First-principles data

| Compound | Space group | Theory | Mean free path of electrons at 300 K [nm] |
|---|---|---|---|
| Li3Pd2 | R-3m | phonons alone in PBEsol, at 300 K | 32.2 |
| rock-salt thorium monoarsenide | - | phonons alone in PBEsol, at 300 K | 8.9 |
| Y2ZnSi3 | P-6m2 | phonons alone in PBEsol, at 300 K | 21.8 |
| trigonal Al$_2$PSiSr | P3m1 | phonons alone in PBEsol, at 300 K | 7.0 |
| orthorhombic tungsten diboride | Pmmn | phonons alone in PBEsol, at 300 K | 23.1 |
| tetragonal AuBa$_2$H$_4$ | I4/mmm | phonons alone in r2SCAN, at 300 K | 15.0 |
| BaGa4 | I4/mmm | phonons alone in PBEsol, at 300 K | 10.4 |
| tetragonal Al$_2$Be$_2$Y | I4/mmm | phonons alone in PBEsol, at 300 K | 18.2 |